First-principles data

Q: What does harmonic transition-state theory on RPBE//rev-vdW-DF2 give for the reaction CH2CCHCH* + O* → CHCHCCH* + OH* on Ru(10-15)?
A: The log10 of the forward reaction rate per site in s⁻¹ at unit coverages and 200 °C is 0.2, the log10 of the forward reaction rate per site in s⁻¹ at unit coverages and 300 °C is 2.5, the log10 of the forward reaction rate per site in s⁻¹ at unit coverages and 400 °C is 4.1 and the lg(k_rev/s⁻¹) at 300 °C, site-normalised, unit coverages is 2.9.

Q: What does DD-r²SCAN give for Te(O) in monoclinic gallia (O site type: 3 × Ga at mean 1.91 Å, spin polarization 0 μB at q = +6 and 1 μB at q = +5, metastable minimum used for q = +6) (remark: it has rearranged away from the named sites; the same atoms are lower as another defect; one charge is never the lowest (negative U); an unsure charge correction; from an extrapolated curve; such barriers missed their lab check, and real ones can be far lower)?
A: The classical electron capture barrier at charge +6 from the configuration coordinate diagram is 0.77 eV.

Q: What does HSE06 give for P(As) in monoclinic arsenic(III) telluride (Wyckoff position 4i, 3-fold coordinated by Te at 2.67 Å on average, Δμ_i = 0 for all elements (elemental references)) (remark: not checked against measurements)?
A: The defect formation energy with E_F halfway between the VBM and CBM is 0.40 eV, the defect charge state q (E_F at midgap) is 0.00 e and the formation energy at the VBM for charge state 0 is 0.40 eV.

Task: estimate the ωB97M-V/SMD//B3LYP-D4 with no outer waters result for aqueous [Cr(C6H5O7)(H2O)3] (octahedral, quartet, ligand bound by 1 alcohol O and 2 carboxyl O, protonated at carboxyl O; ligand, in any protonation state: citrate).
Answer: Wiberg bond order from Cr to the ligand's alcohol O 0.56, WBI of the Cr–O bond to the ligand's carboxyl group 0.46, minimum Cr–water Wiberg bond order 0.26 and largest Cr–water Wiberg bond order 0.28

Q: What does r²SCAN+rVV10 give for N-doped Pca2₁ HfO2 with N substituting on 3.12% of the anion sublattice and compensating O vacancies on 1.56% of O sites (fully relaxed Hf32O61N2 supercell)?
A: The Z*(Hf), mean is 5.16 e, the Z*(O), mean is -2.61 e and the Z*(N), mean is -3.05 e.

Task: estimate the transition-state theory on rev-vdW-DF2//r²SCAN+rVV10 result for bis(cyclopentadienyl)dimethylhafnium adsorbed on a full inhibitor layer of aniline (bound by aniline → C6H6N* + ½ H2; 2.0 per nm²) on bare (110) face of tungsten (1.48 nm² periodic slab model) (remark: not checked against measurements; with estimated vibrations).
Answer: molecular desorption activation energy from the local Arrhenius slope at 250 °C 0.71 eV, 150 °C rate constant for desorption as the intact molecule, as log10(k/s⁻¹) 9.3, 250 °C rate constant for desorption as the intact molecule, as log10(k/s⁻¹) 10.9 and 350 °C rate constant for desorption as the intact molecule, as log10(k/s⁻¹) 12.0

Q: What does HSE06 give for an O vacancy holding one H in amorphous In-Zn oxide (In:Zn = 1:2) (mean over 3 sites with 4 Zn around the site, Fermi level at the conduction band minimum, against ½O2 and ½H2) (remark: a learned potential made the glass; not checked against measurements)?
A: The formation energy of the defect in the +1 charge state is 2.66 eV.

Task: estimate the r²SCAN-D4//rev-vdW-DF2 result for the solid phase of Mo(C5H5)(CO)3H (molecular solid crystallizing in P21/c, primitive cell containing 4 formula units) (remark: the same calculation in rev-vdW-DF2 missed its lab check on differences between like compounds; melting and decomposition are ignored; this method overstates metal-organics' vapor pressures, on average over tenfold).
Answer: log10 vapour pressure (Pa) at 0 °C 0.9, log10 vapour pressure (Pa) at 25 °C 2.1, log10 vapour pressure (Pa) at 50 °C 3.1, log10 vapour pressure (Pa) at 100 °C 4.8 and sublimation temperature at 1 Torr vapor pressure 298 K